Task: estimate the r²SCAN + SOC result for positive charge carriers (holes) in orthorhombic Cu2O3 (copper(III) oxide) in Fdd2 (remark: The undoped crystal's own electrons and holes change the coefficient by 10 μV/K or more up to 10¹⁸ per cm³ at 300 K, up to 10²⁰ at 600 K and up to 10²¹ at 900 K, and the second set's often at heavier doping and lower temperature too. Those values, of which some even have their sign reversed, hang on the gap, and on giving electrons and holes the same relaxation time. r2SCAN usually makes a gap too narrow. HSE06 gives these bands a gap of 1.52 eV; The holes are so heavy that they may hop rather than move in bands, which the calculation assumes).
Answer: Seebeck coefficient at 300 K and a carrier concentration of 1e+18 cm⁻³ 493 μV/K, Seebeck coefficient at 300 K and a carrier concentration of 1e+19 cm⁻³ 658 μV/K, Seebeck coefficient at 300 K and a carrier concentration of 1e+20 cm⁻³ 465 μV/K and Seebeck coefficient at 300 K and a carrier concentration of 1e+21 cm⁻³ 268 μV/K